Simulation summary

Task: estimate the r2SCAN meta-GGA result for vacancy-mediated migration of Sc in titanium trialuminide [I4/mmm, no. 139] (substituting for Al, as a complex with a vacant Al site) (remark: in the lowest pair an atom of Ti has filled the Al vacancy and left its own site empty).
Answer: Bader charge of Sc in the lowest-energy configuration 1.29 e, magnetic moment of Sc in the lowest-energy state 0.11 μB, defect relaxation volume in the ground state 4.7 Å³, shortest Sc–Al interatomic distance in the most stable configuration 2.82 angstrom and shortest Sc–Ti interatomic distance in the most stable configuration 2.83 angstrom

Task: estimate the r2SCAN meta-GGA result for a substitutional Sc impurity at the Al site (Sc(Al)) in Ru2Al3 [I4/mmm, no. 139] (most favorable crystallographically distinct site).
Answer: Bader charge on Sc 1.53 e, local magnetic moment on Sc 0 μB, relaxation volume ΔV_rel 6.6 Å³, shortest Sc-Ru interatomic distance 2.71 angstrom and shortest Sc-Al interatomic distance 2.81 angstrom